Simulation summary

crystal, space group, experiment, functional, result
Heusler Au₂MnAl, -, -, r2SCAN, formation energy from the elements -0.37 eV atom⁻¹
CsHf₃B₉, #191, -, r2SCAN, calculated density 7.84 g/cm^3; cohesive energy of the solid 6.35 eV atom⁻¹; total density of states (TDOS) at E_F 0.165 per eV per atom
alpha-vanadium oxysulfate, -, "density 3.36 g/cm³ (α, powder, X-ray density)", r2SCAN+U, calculated density 3.40 g/cm^3; energy above the convex hull of competing phases 16 meV per atom
Tl₃PbAl₇S₁₃, #161, -, DD-r2SCANH with spin-orbit coupling, calculated electronic band gap 4.19 eV